{"formula": "Rb₃CdH₅", "sg": "I4/mcm", "case": "+2.4% biaxial strain in the (001) plane, other dimensions held", "xc": "r2SCAN+D4", "calculated direct gap Eg,dir [eV]": 3.671}
{"formula": "Al₂InGa₂As₅", "sg": "Cm", "case": "+2.4% biaxial strain in the (010) plane", "xc": "TPSS", "calculated direct gap Eg,dir [eV]": 0.457}
{"formula": "HgZn₃S₃Te", "sg": "P3m1", "xc": "HSE06", "remark": "doubtful: the run may have ended in a false, metastable or unconverged electronic or spin state", "calculated direct gap Eg,dir [eV]": 0.339}
{"formula": "K₂ScSbTe₃S", "sg": "Pm", "case": "-1.2% uniaxial strain along [001]", "xc": "optB88-vdW", "calculated direct gap Eg,dir [eV]": 1.495}
{"formula": "ordered Rb₀.₈Na₀.₂H", "sg": "R-3m", "xc": "HSE06", "calculated direct gap Eg,dir [eV]": 3.947}
{"formula": "La2TaNbSe8", "sg": "C2", "case": "on the lattice of Lu2TaNbSe8", "xc": "HSE06", "calculated direct gap Eg,dir [eV]": 0.526}
{"formula": "ZnHgTe2", "sg": "P3m1", "xc": "HSE06", "calculated direct gap Eg,dir [eV]": 0.818}
{"formula": "SrCaAsCl", "sg": "R3m", "xc": "GLLB-SC", "calculated direct gap Eg,dir [eV]": 3.347}
{"formula": "GeSi4C5", "sg": "R3m", "xc": "TASK", "calculated direct gap Eg,dir [eV]": 3.439}
{"formula": "CsKH₂I₄", "sg": "I422", "case": "at 1 GPa", "xc": "SCAN", "calculated direct gap Eg,dir [eV]": 4.217}
{"formula": "In2Ga3AlAs6", "sg": "P3m1", "xc": "HSE06", "calculated direct gap Eg,dir [eV]": 0.879}
{"formula": "Na₂Mg₂PBi", "sg": "P4mm", "xc": "LDA", "calculated direct gap Eg,dir [eV]": 0.435}